Simulation summary

Crystal; System; Functional; Remark; Result
amorphous SiO2 with an OH coverage of 4.1 nm⁻²; "etch step (*O)SiF3 + HF(g) + NH3(g) → *OH + NH3(g) + SiF4(g) (HF breaking the last Si-O back bond, with NH3 as the proton's relay; once the site has reacted with 1 HF), at a site where one Si atom starts bonded to F at 1.56, F at 1.57, F at 1.57, O at 1.59 Å, 1.45 nm² cell"; ωB97M-V//r2SCAN+rVV10 with a CCSD(T) cluster correction; "not checked against measurements; one patch of a glass that a learned potential made; one site of one small amorphous model; the surface is metastable, as it has a lower form"; reaction energy (from the separated reactants to the separated products) 0.05 eV
amorphous Si28B6P4O75 (BPSG, 3 B : 2 P : 14 Si); reaction P-O + HBr → P-Br + H-O of one molecule with one P-O bond, mean over 3 typical bonds; r2SCAN+rVV10; "this method missed its lab check on reaction energies; the glass is a bond-switching model; at some sites it includes a lasting rearrangement of the glass"; reaction energy (from the free gas and the empty glass, negative if favourable) 0.75 eV
Si(111) with a monolayer of H (one on each outermost Si atom); etch step (*Si)3Si• + ClF3(g) → (*Si)3SiF + ClF2(g) (the dangling bond taking F from ClF3), 1.15 nm² cell; r2SCAN+rVV10; "not checked against measurements; a structure isn't fully relaxed; other bonds change too"; reaction energy (from the separated reactants to the separated products) -3.73 eV
the reaction AlH(Me-amd)* → Al(Me-amd)* + H* on Al-terminated NiAl(100); Me-amd: N,N'-dimethylacetamidinate; optB88-vdW//rev-vdW-DF2; this method puts whole depositions too far uphill; reaction energy (each species adsorbed separately) -0.05 eV
isomerization of cyclic CCCCCHCH(ads) to CCCHCHCC(ads) over Si/Ti-terminated Ti5Si3 (0001); -; rev-vdW-DF2; "not checked against measurements; the program warned about an electronic state"; reaction energy (each species adsorbed separately) -0.50 eV
amorphous Zr2Al2O7; reaction Zr-O + NH3 → Zr-NH2 + H-O of one molecule with one Zr-O bond, lowest found in a search over such bonds; r2SCAN on r2SCAN+rVV10 geometries; "the same calculation in r2SCAN+rVV10 missed its lab check on reaction energies; a learned potential made the glass; the search is unsure in glasses with a metal; the attacked bond doesn't fully break"; reaction energy (from the free gas and the empty glass, negative if favourable) 0.92 eV
SiH3Cl* → SiH3* + Cl* on Co/Si-terminated CoSi(100) with 8.5 Cl/nm² preadsorbed; 1.17 nm² cell; RPBE//rev-vdW-DF2; "not checked against measurements; the surface itself rearranges; an adsorbed state may be short-lived; the layer rearranges into a higher form than its reference, and a lower one may exist"; reaction energy (each species adsorbed separately) 2.58 eV
otherwise H-covered Ge(110); "reaction AsH2* + H* → AsH* + H2(g) (elimination from an adsorbed fragment; the group's H leaves with the other site's H) at two bonded surface atoms (Ge-AsH2 and Ge-H), 1.36 nm² cell"; rev-vdW-DF2//r2SCAN+rVV10; not checked against measurements; reaction energy (to the separated products, at the best site found) 1.15 eV
Me-amd* + NH3* → HMe-amd* + NH2* on the Co(0001) surface; HMe-amd: N,N'-dimethylacetamidine, Me-amd: N,N'-dimethylacetamidinate; r2SCAN+rVV10//rev-vdW-DF2; not checked against measurements; reaction energy (each species adsorbed separately) 0.31 eV
dissociation of adsorbed Si2H6 into 2 SiH3* on Si-terminated tetragonal MoSi2(112) precovered with 5.6 I atoms nm⁻²; 1.24 nm² cell; rev-vdW-DF2; "not checked against measurements; the surface itself rearranges; the search may have missed a lower arrangement of the layer"; reaction energy (each species adsorbed separately) 0.00 eV
reaction Al(EtCp)(CH3)2* → Al(CH3)2* + (EtCp)* on Al-terminated Ni2Al3(10-11); -; RPBE//rev-vdW-DF2; "this method puts whole depositions too far uphill; an adsorbate's ring lies on the surface, and has nearly left its metal"; reaction energy (each species adsorbed separately) -0.54 eV
RuAl(110) with 1.0 F per nm² on its terrace; etch step *Ru + *F → RuF(g) (the Ru is an adatom, and takes F from the terrace), 1.00 nm² cell; rev-vdW-DF2//r2SCAN+rVV10; "not checked against measurements; its electronic state is in doubt; r2SCAN+rVV10's magnetism here may be an artefact; the open-shell product is less sure"; "reaction energy (to the separated products) 5.57 eV; desorption energy of the gaseous product 5.90 eV"